We ran r2SCAN meta-GGA on cubic zinc monoxide [No. 223] and found that its a is 5.593 Å.
When Re_Nb in cubic Ir3 Nb1 [No. 221] (1 out of 8) is calculated with r2SCAN meta-GGA, the a is 3.894 Å, the doped-site bond distance d_avg, averaged over the 12 nearest neighbours is 2.720 Å and the volumetric strain based on volume per atom is -0.428 %.
When monoclinic B2 Fe1 O4 [No. 15] is calculated with HSE06 hybrid DFT (remark: not the ground state), the a is 9.515 Å, the lattice constant b is 5.627 Å and the lattice parameter c is 4.435 Å.
When Y_Sc in cubic Al1 Ir1 Sc2 [No. 225] (1 out of 16) is calculated with r2SCAN meta-GGA, the a is 6.600 Å, the doped-site bond distance d_avg, averaged over the 8 nearest neighbours is 2.940 Å and the volumetric strain based on volume per atom is 1.418 %.
When Pb_In in rhombohedral Co1 F6 In1 [No. 148] (1 out of 4) is calculated with r2SCAN meta-GGA, the a is 5.105 Å, the lattice parameter c is 14.07 Å, the doped-site bond distance d_avg, averaged over the 6 nearest neighbours is 2.089 Å and the volumetric strain based on volume per atom is 1.298 %.
We ran r2SCAN meta-GGA on Ta substituting for Y (13-fold site) in Y6Co2Zn [Immm] (1 in 24) and found that its a is 9.310 Å, its lattice constant b is 9.503 Å, its lattice parameter c is 9.743 Å, its mean separation between the doped site and its nearest neighbour (NN) is 2.345 Å and its volumetric strain based on volume per atom is -1.642 %.
When Cd_Zn (site 2 of 3) in tetragonal Al1 Ca2 Ga3 Zn4 [No. 115] (1 out of 16) is calculated with DFT (PBEsol), the a is 4.087 Å, the lattice parameter c is 11.13 Å, the doped-site bond distance d_avg, averaged over the 4 nearest neighbours is 2.646 Å and the volumetric strain based on volume per atom is 1.059 %.
When F_O (next to 2 Nb) in trigonal Ba3 Na1 Nb2 O9 [No. 164] (1 out of 18) is calculated with r2SCAN meta-GGA, the a is 5.889 Å, the lattice parameter c is 7.331 Å, the doped-site bond distance d_avg, averaged over the 2 nearest neighbours is 2.301 Å and the volumetric strain based on volume per atom is 0.510 %.